Computed values

1. PdSrBr6 (space group #148): GGA-PBEsol (remark: without LO-TO splitting) highest zone-center phonon frequency 248 cm⁻¹
2. Zn2HgSnS4 (space group #121): DSH calculated smallest direct gap 2.357 eV